Computed values

an isolated pair of neutral Sc and Bi atoms, lowest electronic state found, the interaction energy over the bare nuclei's repulsion
functional: scalar-relativistic r2SCAN
remark: not checked against measurements
ratio of the interatomic potential to the unscreened nuclear Coulomb repulsion at 0.7 Å: 0.0217
ratio of the interatomic potential to the unscreened nuclear Coulomb repulsion at 0.8 Å: 0.0151
ratio of the interatomic potential to the unscreened nuclear Coulomb repulsion at 0.9 Å: 0.0109
ratio of the interatomic potential to the unscreened nuclear Coulomb repulsion at 1 Å: 0.00801

free pair of neutral cobalt and indium atoms, Φ = V/V$_{C}$, with V$_{C}$ the bare-nucleus Coulomb repulsion, lowest electronic state found
functional: scalar-relativistic r2SCAN
remark: not checked against measurements; r2SCAN's free Co atom has a configuration that isn't the lowest in CCSD(T)
ratio of the interatomic potential to the unscreened nuclear Coulomb repulsion at 1 Å: 0.00792
ratio of the interatomic potential to the unscreened nuclear Coulomb repulsion at 1.1 Å: 0.00561
ratio of the interatomic potential to the unscreened nuclear Coulomb repulsion at 1.2 Å: 0.00393
ratio of the interatomic potential to the unscreened nuclear Coulomb repulsion at 1.3 Å: 0.00270
ratio of the interatomic potential to the unscreened nuclear Coulomb repulsion at 1.4 Å: 0.00185
ratio of the interatomic potential to the unscreened nuclear Coulomb repulsion at 1.5 Å: 0.00125

free pair of neutral xenon and thallium atoms, Φ = V/V$_{C}$, with V$_{C}$ the bare-nucleus Coulomb repulsion, lowest electronic state found
functional: scalar-relativistic r2SCAN
remark: not checked against measurements
ratio of the interatomic potential to the unscreened nuclear Coulomb repulsion at 0.9 Å: 0.00857
ratio of the interatomic potential to the unscreened nuclear Coulomb repulsion at 1 Å: 0.00607
ratio of the interatomic potential to the unscreened nuclear Coulomb repulsion at 1.1 Å: 0.00432

free pair of neutral carbon and strontium atoms, Φ = V/V$_{C}$, with V$_{C}$ the bare-nucleus Coulomb repulsion, lowest electronic state found
functional: scalar-relativistic r2SCAN
remark: not checked against measurements
ratio of the interatomic potential to the unscreened nuclear Coulomb repulsion at 0.125 Å: 0.406
ratio of the interatomic potential to the unscreened nuclear Coulomb repulsion at 0.15 Å: 0.351
ratio of the interatomic potential to the unscreened nuclear Coulomb repulsion at 0.2 Å: 0.272
ratio of the interatomic potential to the unscreened nuclear Coulomb repulsion at 0.25 Å: 0.220
ratio of the interatomic potential to the unscreened nuclear Coulomb repulsion at 0.3 Å: 0.179
ratio of the interatomic potential to the unscreened nuclear Coulomb repulsion at 0.35 Å: 0.144